HSE06 run on K4TlCl5 in Immm finished: computed direct band gap = 4.87 eV, computed E_gap with SO coupling = 4.38 eV, computed minimum vertical band gap in the presence of SOC = 4.43 eV
r2SCAN+rVV10 run on Cs4Ce3NdS8 in R-3m (remark: 4f levels left out) finished: computed E_gap = 0.6 eV